r2SCAN+rVV10 gives Au(100) (Fm-3m) on SrRuO3(010) (Pnma) a work of separation of 1.49 J/m², a shortest interatomic distance across the interface of 2.28 Å and a Φ(film) − Φ(substrate) of 0.536 eV. r2SCAN+rVV10 predicts that NiF2(110) (P4_2/mnm) on KH(100) (Fm-3m) has a work of separation of 0.907 J/m², a shortest interatomic distance across the interface of 1.64 Å and a dipole potential step across the interface of 2.92 eV. When the interface of InP with InAs is measured, the conduction band offset is 0.5 eV (InP's edge is the higher). HSE06 + spin-orbit coupling gives the InAs/InP heterojunction (substrate: InAs0.5P0.5(110)) a CBO (second layer relative to the first layer) of 0.326 eV, a VBO (first layer relative to the second layer) of 0.446 eV, a theoretical energy gap of the first layer of 0.359 eV and a theoretical energy gap of the second layer of 1.13 eV. r2SCAN+rVV10 gives Fe3Al2Si4(010) (Cmcm) on InGaSb2(112) (P-4m2) [zincblende (110)] (remark: this method failed a lab check: work of separation) a work of separation of 1.67 J/m². r2SCAN+rVV10 gives LaSeF(0001) (P6_3/mmc) on PbSe(111) (Fm-3m) a work of separation of 1.17 J/m², a shortest interatomic distance across the interface of 2.50 Å and a dipole potential step across the interface of -0.770 eV. r2SCAN+rVV10 gives RhSi(100) (P2_13) on ZnP2(001) (P4_32_12) a shortest interatomic distance across the interface of 2.33 Å and a dipole potential step across the interface of 0.410 eV. r2SCAN gives amorphous Sr0.6Y0.4O1.2/GaN (remark: a learned potential made the glass) an insulator density of 4.46 g/cm3 and an electronic dielectric constant of the gate insulator of 3.41. r2SCAN+rVV10 gives Nb4N5(100) (I4/m) on Cu(100) (Fm-3m), fit 4 a work of separation of 2.00 J/m², a shortest interatomic distance across the interface of 1.93 Å and a Φ(film) − Φ(substrate) of -1.45 eV.